NbScO4 (space group P-4m2) / DFT (PBEsol) / hole mass (harmonic mean over directions) 1.263 m_e
WZr3Ge3Si5 (space group P2) / PET-OMAD-S (machine-learned potential) / lowest optical phonon at the zone centre (negative if imaginary) 82.87 cm⁻¹